Relaxed structures from a DFT study of the ligand transfer F* + AlCl(CH3)2 → Cl* + AlF(CH3)2, which hands Cl to a top Al atom (originally bonded to 6 F) on α-AlF3(01-12) at its sixfold site

They can include metastable forms and reference structures, such as a clean host or a free molecule. Learned potentials proposed many of the starting structures, and made any amorphous part.

A slab (Al49C2ClF144H6), relaxed in r2SCAN+rVV10 with the first 56 atoms held:
202
Lattice="13.872 0 0 0.5614 13.8607 0 0 0 27.5" pbc="T T F"
F 6.68 0.451 6
F 13.616 0.451 6.001
F 3.353 3.916 6
F 10.285 3.914 6.001
F 6.958 7.379 6.001
F 13.898 7.383 6
F 3.633 10.847 6
F 10.57 10.849 6
F 1.965 0.369 7.363
F 8.901 0.369 7.363
F 3.991 1.794 7.396
F 10.927 1.794 7.397
F 5.574 3.834 7.363
F 12.509 3.834 7.362
F 0.663 5.26 7.395
F 7.6 5.259 7.396
F 2.246 7.3 7.363
F 9.181 7.299 7.362
F 4.272 8.725 7.396
F 11.207 8.725 7.395
F 5.854 10.765 7.363
F 12.791 10.765 7.363
F 0.944 12.19 7.396
F 7.88 12.19 7.396
Al 0.153 0.141 7.579
Al 7.089 0.141 7.579
Al 3.762 3.606 7.579
Al 10.697 3.606 7.58
Al 0.434 7.072 7.579
Al 7.37 7.071 7.579
Al 4.042 10.536 7.579
Al 10.978 10.537 7.579
Al 3.605 0.18 7.966
Al 10.541 0.18 7.967
Al 0.277 3.646 7.966
Al 7.214 3.645 7.967
Al 3.886 7.111 7.966
Al 10.822 7.111 7.965
Al 0.559 10.576 7.966
Al 7.494 10.576 7.966
F 6.93 1.913 8.076
F 13.866 1.913 8.076
F 2.002 3.298 8.083
F 8.938 3.297 8.086
F 3.603 5.378 8.076
F 10.539 5.378 8.075
F 5.611 6.763 8.085
F 12.546 6.763 8.082
F 7.211 8.843 8.075
F 14.147 8.843 8.077
F 2.283 10.227 8.084
F 9.219 10.228 8.083
F 3.883 12.308 8.076
F 10.819 12.308 8.077
F 5.891 13.693 8.084
F 12.827 13.693 8.084
F 4.139 3.341 9.424
F 11.074 3.332 9.421
F 0.816 6.799 9.42
F 7.748 6.802 9.421
F 4.424 10.27 9.42
F 1.095 13.737 9.423
F 8.026 13.738 9.425
F 11.337 10.285 9.459
F 3.292 0.606 9.615
F 10.231 0.591 9.619
F 6.901 4.07 9.616
F 13.835 4.07 9.615
F 3.574 7.534 9.616
F 10.497 7.539 9.606
F 7.201 11.002 9.618
F 14.125 11.001 9.614
F 11.208 5.471 10.85
F 5.455 0.604 10.879
F 12.394 0.597 10.873
F 0.667 2.018 10.883
F 7.6 2.019 10.885
F 2.128 4.066 10.879
F 9.064 4.064 10.886
F 4.276 5.483 10.882
F 5.74 7.53 10.883
F 12.675 7.516 10.867
F 0.962 8.939 10.872
F 7.888 8.945 10.88
F 2.418 10.998 10.867
F 9.355 10.991 10.946
F 4.558 12.416 10.881
F 11.493 12.403 10.933
Al 0.27 0.275 11.14
Al 7.207 0.277 11.144
Al 3.88 3.744 11.139
Al 10.816 3.736 11.137
Al 0.557 7.207 11.134
Al 7.492 7.208 11.135
Al 4.164 10.675 11.137
Al 11.109 10.664 11.221
Al 10.958 7.198 11.317
Al 0.706 10.672 11.348
Al 3.743 0.283 11.351
Al 10.68 0.274 11.357
Al 0.415 3.745 11.35
Al 7.349 3.745 11.352
Al 4.025 7.213 11.351
Al 7.634 10.677 11.357
F 3.492 2.047 11.614
F 10.428 2.046 11.61
F 5.596 3.425 11.614
F 12.533 3.425 11.613
F 7.1 5.51 11.615
F 14.039 5.509 11.613
F 2.272 6.883 11.615
F 9.208 6.874 11.606
F 10.716 8.941 11.625
F 3.773 8.975 11.614
F 5.877 10.348 11.597
F 12.84 10.323 11.608
F 7.375 12.442 11.615
F 14.325 12.437 11.616
F 2.551 13.821 11.612
F 9.483 13.823 11.615
F 6.891 0.744 12.881
F 13.837 0.753 12.874
F 3.572 4.212 12.877
F 10.52 4.219 12.879
F 7.205 7.674 12.877
F 14.111 7.671 12.872
F 3.869 11.139 12.876
F 11.341 6.846 13.032
F 10.86 11.066 12.969
F 4.13 0.014 13.072
F 11.087 0.037 13.067
F 0.801 3.482 13.074
F 7.735 3.471 13.073
F 4.42 6.941 13.069
F 1.14 10.392 13.052
F 7.972 10.4 13.075
F 11.479 8.981 14.29
F 12.997 11.032 14.332
F 2.116 0.655 14.421
F 9.053 0.656 14.368
F 11.206 2.146 14.396
F 4.264 2.151 14.409
F 5.725 4.102 14.433
F 12.662 4.113 14.431
F 0.945 5.62 14.409
F 7.871 5.608 14.389
F 2.406 7.578 14.406
F 4.553 9.075 14.414
F 8.148 12.547 14.438
F 1.236 12.555 14.39
Al 0.373 0.424 14.523
Al 7.313 0.421 14.529
Al 3.981 3.885 14.525
Al 10.924 3.877 14.528
Al 7.578 7.338 14.527
Al 0.67 7.357 14.517
F 9.345 7.532 14.508
Al 4.263 10.816 14.53
F 6.003 11.035 14.458
Al 11.269 10.754 14.715
Al 11.129 7.301 14.796
Al 3.879 0.405 14.914
Al 10.807 0.391 14.904
Al 0.56 3.871 14.915
Al 7.49 3.863 14.911
Al 4.163 7.333 14.909
Al 0.835 10.809 14.884
Al 7.78 10.789 14.913
F 9.535 10.442 15.029
F 5.68 0.108 15.102
F 12.618 0.101 15.098
F 0.243 2.075 15.133
F 7.192 2.069 15.141
F 2.354 3.561 15.101
F 9.295 3.582 15.088
F 3.848 5.532 15.124
F 5.958 7.004 15.097
F 12.9 7.009 15.082
F 0.524 8.995 15.121
F 7.452 8.972 15.136
F 2.639 10.486 15.094
F 4.128 12.467 15.128
F 11.058 12.491 15.079
F 10.809 5.542 15.163
F 11.648 10.324 16.406
F 3.588 0.831 16.494
F 0.271 4.315 16.492
F 7.225 4.314 16.489
F 3.873 7.744 16.493
F 10.905 7.787 16.474
F 0.575 11.238 16.471
F 7.511 11.172 16.511
Cl 10.403 0.956 16.937
Al 11.504 9.054 17.695
H 13.519 7.468 17.783
H 14.049 9.158 17.849
C 13.282 8.458 18.188
H 9.128 9.865 18.183
C 9.967 9.489 18.776
H 13.394 8.371 19.272
H 9.608 8.624 19.341
H 10.202 10.262 19.513

A slab (Al49C2ClF144H6), relaxed in r2SCAN+rVV10 with the first 56 atoms held:
202
Lattice="13.872 0 0 0.5614 13.8607 0 0 0 27.5" pbc="T T F"
F 6.68 0.451 6
F 13.616 0.451 6.001
F 3.353 3.916 6
F 10.285 3.914 6.001
F 6.958 7.379 6.001
F 13.898 7.383 6
F 3.633 10.847 6
F 10.57 10.849 6
F 1.965 0.369 7.363
F 8.901 0.369 7.363
F 3.991 1.794 7.396
F 10.927 1.794 7.397
F 5.574 3.834 7.363
F 12.509 3.834 7.362
F 0.663 5.26 7.395
F 7.6 5.259 7.396
F 2.246 7.3 7.363
F 9.181 7.299 7.362
F 4.272 8.725 7.396
F 11.207 8.725 7.395
F 5.854 10.765 7.363
F 12.791 10.765 7.363
F 0.944 12.19 7.396
F 7.88 12.19 7.396
Al 0.153 0.141 7.579
Al 7.089 0.141 7.579
Al 3.762 3.606 7.579
Al 10.697 3.606 7.58
Al 0.434 7.072 7.579
Al 7.37 7.071 7.579
Al 4.042 10.536 7.579
Al 10.978 10.537 7.579
Al 3.605 0.18 7.966
Al 10.541 0.18 7.967
Al 0.277 3.646 7.966
Al 7.214 3.645 7.967
Al 3.886 7.111 7.966
Al 10.822 7.111 7.965
Al 0.559 10.576 7.966
Al 7.494 10.576 7.966
F 6.93 1.913 8.076
F 13.866 1.913 8.076
F 2.002 3.298 8.083
F 8.938 3.297 8.086
F 3.603 5.378 8.076
F 10.539 5.378 8.075
F 5.611 6.763 8.085
F 12.546 6.763 8.082
F 7.211 8.843 8.075
F 14.147 8.843 8.077
F 2.283 10.227 8.084
F 9.219 10.228 8.083
F 3.883 12.308 8.076
F 10.819 12.308 8.077
F 5.891 13.693 8.084
F 12.827 13.693 8.084
F 4.137 3.341 9.425
F 11.076 3.335 9.419
F 0.816 6.798 9.418
F 7.744 6.806 9.424
F 4.428 10.269 9.42
F 1.097 13.732 9.422
F 8.026 13.738 9.425
F 11.34 10.289 9.462
F 3.289 0.605 9.615
F 10.229 0.588 9.618
F 6.896 4.068 9.615
F 13.838 4.067 9.616
F 3.573 7.535 9.616
F 10.507 7.531 9.613
F 7.201 10.998 9.621
F 14.113 11.014 9.606
F 2.419 11 10.847
F 5.453 0.603 10.874
F 12.396 0.592 10.87
F 0.666 2.013 10.887
F 7.598 2.018 10.886
F 2.127 4.062 10.881
F 9.061 4.064 10.876
F 4.273 5.484 10.887
F 11.211 5.473 10.862
F 5.734 7.531 10.884
F 12.678 7.519 10.868
F 0.964 8.943 10.86
F 7.883 8.947 10.889
F 9.355 10.996 10.948
F 4.557 12.415 10.886
F 11.496 12.403 10.938
Al 0.271 0.273 11.136
Al 7.206 0.278 11.143
Al 3.879 3.744 11.141
Al 10.814 3.74 11.134
Al 0.553 7.205 11.13
Al 7.49 7.209 11.142
Al 4.166 10.674 11.134
Al 11.107 10.663 11.226
Al 3.743 0.284 11.349
Al 10.961 7.2 11.345
Al 0.706 10.674 11.316
Al 10.678 0.276 11.354
Al 0.413 3.743 11.351
Al 7.349 3.748 11.352
Al 4.023 7.214 11.353
Al 7.637 10.678 11.365
F 3.491 2.046 11.617
F 10.427 2.044 11.599
F 5.594 3.423 11.614
F 12.533 3.42 11.61
F 7.095 5.51 11.613
F 14.041 5.507 11.615
F 2.269 6.887 11.611
F 9.204 6.876 11.606
F 10.716 8.949 11.623
F 3.769 8.979 11.613
F 12.849 10.327 11.612
F 5.875 10.355 11.609
F 7.373 12.443 11.616
F 14.332 12.432 11.617
F 2.551 13.818 11.612
F 9.482 13.823 11.615
F 6.88 0.744 12.877
F 13.833 0.723 12.881
F 3.57 4.211 12.88
F 10.51 4.205 12.869
F 7.175 7.669 12.879
F 14.124 7.683 12.864
F 3.842 11.138 12.879
F 1.176 10.414 13.027
F 10.863 11.065 12.976
F 4.13 0.012 13.07
F 11.093 0.047 13.061
F 0.801 3.459 13.071
F 7.731 3.48 13.073
F 4.397 6.948 13.078
F 11.356 6.884 13.051
F 7.989 10.404 13.083
F 11.508 9.016 14.33
F 13.023 11.075 14.3
F 2.109 0.643 14.395
F 9.046 0.667 14.355
F 4.257 2.15 14.417
F 11.203 2.149 14.387
F 5.72 4.102 14.428
F 12.662 4.097 14.418
F 0.945 5.604 14.37
F 7.861 5.613 14.424
F 2.386 7.568 14.446
F 9.331 7.56 14.398
F 4.511 9.083 14.422
F 5.998 11.028 14.434
F 8.147 12.553 14.429
Al 0.369 0.444 14.532
Al 7.306 0.423 14.525
Al 3.979 3.888 14.529
Al 10.915 3.886 14.521
Al 0.648 7.334 14.511
Al 7.59 7.352 14.528
Al 4.264 10.82 14.526
F 1.229 12.55 14.529
Al 11.269 10.758 14.727
Al 0.842 10.781 14.792
Al 3.878 0.406 14.906
Al 10.794 0.411 14.889
Al 0.553 3.878 14.908
Al 7.488 3.865 14.919
Al 4.159 7.33 14.924
Al 11.1 7.331 14.879
Al 7.786 10.794 14.925
F 5.671 0.105 15.101
F 12.616 0.111 15.108
F 7.179 2.065 15.135
F 2.352 3.564 15.1
F 9.286 3.565 15.083
F 3.85 5.533 15.139
F 10.793 5.527 15.119
F 5.953 7.031 15.096
F 12.91 7.005 15.09
F 0.516 9.014 15.069
F 7.455 8.987 15.146
F 2.613 10.514 15.127
F 9.547 10.473 15.081
F 4.122 12.464 15.126
F 11.063 12.512 15.052
F 0.25 2.077 15.151
F 11.794 10.482 16.413
F 3.551 0.808 16.486
F 0.27 4.329 16.481
F 7.198 4.278 16.502
F 10.81 7.716 16.471
F 3.866 7.758 16.505
F 0.468 11.103 16.486
F 7.461 11.219 16.501
Cl 10.398 0.972 16.926
H 13.027 7.923 17.581
Al 13.073 10.482 17.7
H 0.814 8.497 17.856
C 13.632 8.668 18.103
H 12.691 12.916 18.392
C 12.699 11.947 18.897
H 13.532 8.449 19.169
H 11.717 11.836 19.365
H 13.43 12.006 19.708
